At the harmonic transition-state theory on RPBE//rev-vdW-DF2 level, the reaction CH3CHCH2* → CH3CCH2* + H* on Mo(110) shows a 200 °C forward rate constant, log10(k/s⁻¹) of 8.8, a 300 °C forward rate constant, log10(k/s⁻¹) of 9.6, a 400 °C forward rate constant, log10(k/s⁻¹) of 10.2, a common logarithm of the rate constant of the back reaction in s⁻¹ per site, at 300 °C and unit coverages of 5.0 and a log10 γ at 300 °C, γ = reaction probability per gas-surface collision of -1.7.
At the harmonic transition-state theory on rev-vdW-DF2 level, the reaction Rh(acac)(CO)* → Rh(acac)* + CO* on Rh(111) (acac: acetylacetonate) (remark: this method missed its lab check on barriers) shows a 200 °C forward rate constant, log10(k/s⁻¹) of 7.7, a 300 °C forward rate constant, log10(k/s⁻¹) of 8.7, a 400 °C forward rate constant, log10(k/s⁻¹) of 9.4 and a common logarithm of the rate constant of the back reaction in s⁻¹ per site, at 300 °C and unit coverages of 12.1.
At the harmonic transition-state theory on rev-vdW-DF2 level, the loss of one H atom from adsorbed HfHCl to the Hf/N-terminated HfN(100) surface, leaving HfCl* and H* (remark: this method missed its lab check on barriers) shows a 200 °C forward rate constant, log10(k/s⁻¹) of -1.3, a 300 °C forward rate constant, log10(k/s⁻¹) of 1.3 and a 400 °C forward rate constant, log10(k/s⁻¹) of 3.1.
According to harmonic transition-state theory on r²SCAN+rVV10//rev-vdW-DF2, CCN(ads) → C2(ads) + N(ads) on the Ir(111) surface (remark: the same calculation in rev-vdW-DF2 missed its lab check on barriers) has a 200 °C forward rate constant, log10(k/s⁻¹) of -12.5, a 300 °C forward rate constant, log10(k/s⁻¹) of -8.2, a 400 °C forward rate constant, log10(k/s⁻¹) of -5.1 and a common logarithm of the rate constant of the back reaction in s⁻¹ per site, at 300 °C and unit coverages of -4.4.
At the harmonic transition-state theory on r²SCAN+rVV10//rev-vdW-DF2 level, decomposition of surface-bound CH into carbon and H adatoms on Ni(111) (remark: the same calculation in rev-vdW-DF2 missed its lab check on barriers) shows a 200 °C forward rate constant, log10(k/s⁻¹) of 1.0, a 300 °C forward rate constant, log10(k/s⁻¹) of 3.2, a 400 °C forward rate constant, log10(k/s⁻¹) of 4.7 and a common logarithm of the rate constant of the back reaction in s⁻¹ per site, at 300 °C and unit coverages of 6.3.
According to harmonic transition-state theory on r²SCAN+rVV10//rev-vdW-DF2, the reaction SiIN(C(CH3)(NCH3))(CH3)* → SiN(C(CH3)(NCH3))(CH3)* + I* on Sc/Si-terminated ScSi(010) (axes c < a < b) (remark: the same calculation in rev-vdW-DF2 missed its lab check on barriers; the program warned about an electronic state; the barrier may be far too high, as the path may not begin at the reactant's lowest pose) has a 200 °C forward rate constant, log10(k/s⁻¹) of -2.4, a 300 °C forward rate constant, log10(k/s⁻¹) of 0.2, a 400 °C forward rate constant, log10(k/s⁻¹) of 2.0 and a common logarithm of the rate constant of the back reaction in s⁻¹ per site, at 300 °C and unit coverages of -12.8.
According to harmonic transition-state theory on optB88-vdW//rev-vdW-DF2, CCHCH2CCCHCHC* dissociation into CCH2CHC* and CCHCHC* on Ru(0001) (remark: the same calculation in rev-vdW-DF2 missed its lab check on barriers; close to its periodic image, so may depend on the cell's size) has a 200 °C forward rate constant, log10(k/s⁻¹) of 4.1, a 300 °C forward rate constant, log10(k/s⁻¹) of 5.7, a 400 °C forward rate constant, log10(k/s⁻¹) of 6.8 and a common logarithm of the rate constant of the back reaction in s⁻¹ per site, at 300 °C and unit coverages of 1.2.
According to harmonic transition-state theory on r²SCAN+rVV10//rev-vdW-DF2, the reaction SiClI* → SiCl* + I* on Si-terminated ZrSi2(021) (axes c < a < b) (remark: the same calculation in rev-vdW-DF2 missed its lab check on barriers) has a 200 °C forward rate constant, log10(k/s⁻¹) of 10.3, a 300 °C forward rate constant, log10(k/s⁻¹) of 10.7, a 400 °C forward rate constant, log10(k/s⁻¹) of 11.0 and a common logarithm of the rate constant of the back reaction in s⁻¹ per site, at 300 °C and unit coverages of 1.1.
At the harmonic transition-state theory on RPBE//rev-vdW-DF2 level, the reaction Al(N(CH3)2)2(iPr-amd)* → Al(N(CH3)2)2* + iPr-amd* on Al-terminated θ-CuAl2(001) (iPr-amd: N,N'-diisopropylacetamidinate) (remark: the surface itself rearranges; a much lower path may exist; DFT didn't follow the whole path) shows a 200 °C forward rate constant, log10(k/s⁻¹) of -10.3, a 300 °C forward rate constant, log10(k/s⁻¹) of -6.2, a 400 °C forward rate constant, log10(k/s⁻¹) of -3.3, a common logarithm of the rate constant of the back reaction in s⁻¹ per site, at 300 °C and unit coverages of -10.1 and a log10 γ at 300 °C, γ = reaction probability per gas-surface collision of -28.6.
At the harmonic transition-state theory on RPBE//rev-vdW-DF2 level, the reaction SiBr* → Br* + Si* on Si-terminated TiSi(210) (axes b < c < a) shows a 200 °C forward rate constant, log10(k/s⁻¹) of 11.5, a 300 °C forward rate constant, log10(k/s⁻¹) of 11.7, a 400 °C forward rate constant, log10(k/s⁻¹) of 11.8 and a common logarithm of the rate constant of the back reaction in s⁻¹ per site, at 300 °C and unit coverages of 8.8.
According to harmonic transition-state theory on optB88-vdW//rev-vdW-DF2, Co–ligand bond breaking in Co(CH3N(CH2)CH2CH2N(CH3)CH3)Cl2* to produce CoCl2* + CH3N(CH2)CH2CH2N(CH3)CH3* on the Al/Co-terminated CoAl(110) slab (remark: the same calculation in rev-vdW-DF2 missed its lab check on barriers; the barrier may be too low, as DFT didn't follow the whole path) has a 200 °C forward rate constant, log10(k/s⁻¹) of 5.4, a 300 °C forward rate constant, log10(k/s⁻¹) of 6.8, a 400 °C forward rate constant, log10(k/s⁻¹) of 7.8 and a common logarithm of the rate constant of the back reaction in s⁻¹ per site, at 300 °C and unit coverages of 4.9.
According to harmonic transition-state theory on RPBE//rev-vdW-DF2, TiI4* + AlI3* → AlI4* + TiI3* on Al3Ti(110) (Al termination) (remark: the program warned about an electronic state; close to its periodic image, so may depend on the cell's size; only an estimate, as no saddle converged; further bonds break past the saddle) has a log10 of the site-normalized forward rate constant in s⁻¹ at unit coverages, 200 °C of -4.5, a log10 of the site-normalized forward rate constant in s⁻¹ at unit coverages, 300 °C of -1.4 and a log10 of the site-normalized forward rate constant in s⁻¹ at unit coverages, 400 °C of 0.8.
At the harmonic transition-state theory on rev-vdW-DF2 level, the reaction cyclo[CCCH2CHCCCHCH]* → cyclo[CCCHCHCCCHCH]* + H* on Al/Ir-terminated IrAl(110) (remark: this method missed its lab check on barriers) shows a 200 °C forward rate constant, log10(k/s⁻¹) of 2.5, a 300 °C forward rate constant, log10(k/s⁻¹) of 4.4, a 400 °C forward rate constant, log10(k/s⁻¹) of 5.7 and a common logarithm of the rate constant of the back reaction in s⁻¹ per site, at 300 °C and unit coverages of 1.8.
At the harmonic transition-state theory on r²SCAN+rVV10//rev-vdW-DF2 level, the reaction CHCHCHCHCHO* + O* → CHCHCCHCHO* + OH* on the Cu(111) surface (remark: the same calculation in rev-vdW-DF2 missed its lab check on barriers) shows a log10 of the site-normalized forward rate constant in s⁻¹ at unit coverages, 200 °C of 4.9, a log10 of the site-normalized forward rate constant in s⁻¹ at unit coverages, 300 °C of 6.3, a log10 of the site-normalized forward rate constant in s⁻¹ at unit coverages, 400 °C of 7.4 and a common logarithm of the rate constant of the back reaction in s⁻¹ per site, at 300 °C and unit coverages of 4.4.
At the harmonic transition-state theory on optB88-vdW//rev-vdW-DF2 level, the loss of one H atom from adsorbed CH3CNCH2 to the Al/Rh-terminated RhAl(110) surface, leaving CH2CNCH2* and H* (remark: the same calculation in rev-vdW-DF2 missed its lab check on barriers) shows a 200 °C forward rate constant, log10(k/s⁻¹) of 6.4, a 300 °C forward rate constant, log10(k/s⁻¹) of 7.5, a 400 °C forward rate constant, log10(k/s⁻¹) of 8.3 and a common logarithm of the rate constant of the back reaction in s⁻¹ per site, at 300 °C and unit coverages of 5.9.
At the harmonic transition-state theory on optB88-vdW//rev-vdW-DF2 level, the dissociation of adsorbed SiFI2 into adsorbed SiI2 and adsorbed F on the Ru/Si-terminated (110) surface of CsCl-type RuSi (remark: the same calculation in rev-vdW-DF2 missed its lab check on barriers) shows a 200 °C forward rate constant, log10(k/s⁻¹) of -0.4, a 300 °C forward rate constant, log10(k/s⁻¹) of 1.9, a 400 °C forward rate constant, log10(k/s⁻¹) of 3.5 and a common logarithm of the rate constant of the back reaction in s⁻¹ per site, at 300 °C and unit coverages of 9.7.
At the harmonic transition-state theory on RPBE//rev-vdW-DF2 level, the reaction Mo(NH2)F5* → Mo(NH2)F4* + F* on Mo/N-terminated β-Mo2N(001) shows a 200 °C forward rate constant, log10(k/s⁻¹) of 5.0, a 300 °C forward rate constant, log10(k/s⁻¹) of 6.3, a 400 °C forward rate constant, log10(k/s⁻¹) of 7.1 and a common logarithm of the rate constant of the back reaction in s⁻¹ per site, at 300 °C and unit coverages of -11.5.
At the harmonic transition-state theory on RPBE//rev-vdW-DF2 level, the reaction SiClCH3* → SiCH3* + Cl* on Co(0001) shows a 200 °C forward rate constant, log10(k/s⁻¹) of 11.1, a 300 °C forward rate constant, log10(k/s⁻¹) of 11.3, a 400 °C forward rate constant, log10(k/s⁻¹) of 11.5 and a common logarithm of the rate constant of the back reaction in s⁻¹ per site, at 300 °C and unit coverages of 7.7.
According to harmonic transition-state theory on RPBE//rev-vdW-DF2, the loss of one I atom from adsorbed AlHI to the Al/Ni-terminated NiAl(110) surface, leaving AlH* and I* has a 200 °C forward rate constant, log10(k/s⁻¹) of 8.4, a 300 °C forward rate constant, log10(k/s⁻¹) of 9.1, a 400 °C forward rate constant, log10(k/s⁻¹) of 9.6 and a common logarithm of the rate constant of the back reaction in s⁻¹ per site, at 300 °C and unit coverages of 11.3.
At the harmonic transition-state theory on rev-vdW-DF2 level, the reaction Ti(N(CH3)2)(NH)* → Ti(N(CH3)2)* + NH* on N/Ti-terminated TiN(100) (remark: this method missed its lab check on barriers; the saddle has no imaginary mode on a rigid slab) shows a 200 °C forward rate constant, log10(k/s⁻¹) of -15.8, a 300 °C forward rate constant, log10(k/s⁻¹) of -10.8, a 400 °C forward rate constant, log10(k/s⁻¹) of -7.3 and a common logarithm of the rate constant of the back reaction in s⁻¹ per site, at 300 °C and unit coverages of 10.3.
At the harmonic transition-state theory on RPBE//rev-vdW-DF2 level, the formation of CH2* and an adsorbed hydrogen atom from CH3* on silicon-terminated C49-type TiSi2(021) (Miller indices for a < c < b) shows a 200 °C forward rate constant, log10(k/s⁻¹) of 3.4, a 300 °C forward rate constant, log10(k/s⁻¹) of 5.1, a 400 °C forward rate constant, log10(k/s⁻¹) of 6.2 and a common logarithm of the rate constant of the back reaction in s⁻¹ per site, at 300 °C and unit coverages of 8.7.
According to harmonic transition-state theory on RPBE//rev-vdW-DF2, the surface step HI* + O* → OH* + I* over Si-terminated NiSi2(111) (remark: the path may rise further; only an estimate, as no saddle converged) has a log10 of the site-normalized forward rate constant in s⁻¹ at unit coverages, 200 °C of 10.7, a log10 of the site-normalized forward rate constant in s⁻¹ at unit coverages, 300 °C of 11.0, a log10 of the site-normalized forward rate constant in s⁻¹ at unit coverages, 400 °C of 11.2 and a common logarithm of the rate constant of the back reaction in s⁻¹ per site, at 300 °C and unit coverages of -5.6.
According to harmonic transition-state theory on r²SCAN+rVV10//rev-vdW-DF2, SiF2CH3* → CH3* + SiF2* on Si-terminated IrSi(011) (b < a < c) (remark: the same calculation in rev-vdW-DF2 missed its lab check on barriers) has a 200 °C forward rate constant, log10(k/s⁻¹) of 6.6, a 300 °C forward rate constant, log10(k/s⁻¹) of 7.7, a 400 °C forward rate constant, log10(k/s⁻¹) of 8.5 and a common logarithm of the rate constant of the back reaction in s⁻¹ per site, at 300 °C and unit coverages of 1.8.
At the harmonic transition-state theory on optB88-vdW//rev-vdW-DF2 level, dissociation of adsorbed SiBrCH3 into SiCH3* and Br* on Si-terminated t-MoSi2(112) (tetragonal) (remark: the same calculation in rev-vdW-DF2 missed its lab check on barriers) shows a 200 °C forward rate constant, log10(k/s⁻¹) of 10.1, a 300 °C forward rate constant, log10(k/s⁻¹) of 10.5 and a 400 °C forward rate constant, log10(k/s⁻¹) of 10.7.
At the harmonic transition-state theory on RPBE//rev-vdW-DF2 level, CH2CH(a) → CH2(a) + CH(a), CoSi(100), Co/Si termination shows a 200 °C forward rate constant, log10(k/s⁻¹) of -3.7, a 300 °C forward rate constant, log10(k/s⁻¹) of -0.8, a 400 °C forward rate constant, log10(k/s⁻¹) of 1.3 and a common logarithm of the rate constant of the back reaction in s⁻¹ per site, at 300 °C and unit coverages of 5.6.
At the harmonic transition-state theory on RPBE//rev-vdW-DF2 level, the dissociation of adsorbed W(CO)2 into adsorbed W(CO) and CO on the Si-terminated (112) surface of tetragonal WSi2 shows a 200 °C forward rate constant, log10(k/s⁻¹) of -4.2, a 300 °C forward rate constant, log10(k/s⁻¹) of -1.4, a 400 °C forward rate constant, log10(k/s⁻¹) of 0.6 and a common logarithm of the rate constant of the back reaction in s⁻¹ per site, at 300 °C and unit coverages of 11.2.
At the harmonic transition-state theory on r²SCAN+rVV10//rev-vdW-DF2 level, cyclo[CCHCHCHCH]* → CHCHCHCCH* on Al-terminated RuAl(100) (remark: the same calculation in rev-vdW-DF2 missed its lab check on barriers) shows a 200 °C forward rate constant, log10(k/s⁻¹) of -7.6, a 300 °C forward rate constant, log10(k/s⁻¹) of -4.0, a 400 °C forward rate constant, log10(k/s⁻¹) of -1.4 and a decadic logarithm of the backward rate coefficient in s⁻¹ at 300 °C of 2.4.
According to harmonic transition-state theory on optB88-vdW//rev-vdW-DF2, the reaction CH3CNHCH3* → CH3CNHCH2* + H* on Ni-terminated δ-Ni2Si(100) (axes b < a < c) (remark: the same calculation in rev-vdW-DF2 missed its lab check on barriers) has a 200 °C forward rate constant, log10(k/s⁻¹) of 5.0, a 300 °C forward rate constant, log10(k/s⁻¹) of 6.3, a 400 °C forward rate constant, log10(k/s⁻¹) of 7.3 and a common logarithm of the rate constant of the back reaction in s⁻¹ per site, at 300 °C and unit coverages of 8.0.
According to harmonic transition-state theory on optB88-vdW//rev-vdW-DF2, the surface reaction CH3NCH2* → CH3NCH* + H* on the Al-terminated γ-TiAl(110) surface (remark: the same calculation in rev-vdW-DF2 missed its lab check on barriers) has a 200 °C forward rate constant, log10(k/s⁻¹) of 10.6, a 300 °C forward rate constant, log10(k/s⁻¹) of 11.1, a 400 °C forward rate constant, log10(k/s⁻¹) of 11.4, a common logarithm of the rate constant of the back reaction in s⁻¹ per site, at 300 °C and unit coverages of 5.8 and a log10 γ at 300 °C, γ = reaction probability per gas-surface collision of 0.0.
According to harmonic transition-state theory on RPBE//rev-vdW-DF2, scission of the bond between Al and N(CH3)2 in Al(N(CH3)2)2(acac)* giving Al(N(CH3)2)(acac)* + N(CH3)2* on the Al/Sc-terminated Al3Sc(111) slab (acac: acetylacetonate) (remark: the reactant is unbound in this method, so this means little) has a 200 °C forward rate constant, log10(k/s⁻¹) of 9.4, a 300 °C forward rate constant, log10(k/s⁻¹) of 10.1 and a 400 °C forward rate constant, log10(k/s⁻¹) of 10.6.
According to harmonic transition-state theory on rev-vdW-DF2, the reaction CH2CCHCH* → CH2CCHC* + H* on Si-terminated PtSi(011) (axes b < a < c) (remark: this method missed its lab check on barriers) has a 200 °C forward rate constant, log10(k/s⁻¹) of -10.0, a 300 °C forward rate constant, log10(k/s⁻¹) of -5.9, a 400 °C forward rate constant, log10(k/s⁻¹) of -3.1 and a common logarithm of the rate constant of the back reaction in s⁻¹ per site, at 300 °C and unit coverages of 3.2.
According to harmonic transition-state theory on RPBE//rev-vdW-DF2, dissociation of adsorbed SiCl3OC(CH3)(CHC(CH3)(O)) into adsorbed SiCl2OC(CH3)(CHC(CH3)(O)) and an adsorbed Cl atom on the Si-terminated (111) surface of CoSi2 (remark: a lower, chelated state may have been missed; the reactant is unbound in this method, so this means little) has a 200 °C forward rate constant, log10(k/s⁻¹) of -1.4, a 300 °C forward rate constant, log10(k/s⁻¹) of 1.1 and a 400 °C forward rate constant, log10(k/s⁻¹) of 2.8.